Within r2SCAN+rVV10//rev-vdW-DF2, the elementary step HCN* → CH* + N* on the Al/Cu-terminated θ-CuAl2(101) surface (remark: the same calculation in rev-vdW-DF2 missed its lab check; the surface itself rearranges) is found to have an energy barrier for the surface reaction from the adsorbed initial state of 0.85 eV and a transition-state energy relative to the gas-phase reactant of -0.70 eV. Within RPBE//rev-vdW-DF2, the surface reaction HCOOH(ads) → COOH(ads) + H(ads) on Cp-covered Rh(111) (1.9 Cp nm⁻²) (1.57 nm² cell) (remark: an adsorbed state may be short-lived) is found to have an energy barrier for the surface reaction from the adsorbed initial state of 0.57 eV. Within RPBE//rev-vdW-DF2, the reaction Ir(EtCp)(CO)2* → Ir(cyclo[C(CHCH3)CHCHCHCH])(CO)2* + H* on Ir(111) precovered with 1.9 (EtCp) per nm² (1.61 nm² cell) (remark: an adsorbate's ring lies on the surface, and has nearly left its metal; the reactant is unbound in this method, so this means little) is found to have an energy barrier for the surface reaction from the adsorbed initial state of 0.41 eV. Within optB88-vdW//rev-vdW-DF2, the reaction MoCp(CO)2(NO)* → MoCp(CO)2* + NO* on Mo(110) precovered with 6.8 O per nm² (1.75 nm² cell) (remark: the same calculation in rev-vdW-DF2 missed its lab check on clean surfaces' barriers; an adsorbed state may be short-lived; only an estimate, as no saddle converged) is found to have an energy barrier for the surface reaction from the adsorbed initial state of 1.03 eV. Within optB88-vdW//rev-vdW-DF2, the reaction Me-amd* → CH3NC(CH3)NCH2* + H* on Ru(10-15) precovered with 23.6 B per nm² (1.35 nm² cell, Me-amd: N,N'-dimethylacetamidinate) (remark: the same calculation in rev-vdW-DF2 missed its lab check on clean surfaces' barriers; the surface itself rearranges; the layer rearranges into a higher form than its reference, and a lower one may exist; the barrier may be far too high, as the path may not begin at the reactant's lowest pose; the search may have missed a lower arrangement of the layer; the barrier may be too low, as DFT didn't follow the whole path) is found to have an energy barrier for the surface reaction from the adsorbed initial state of 1.48 eV.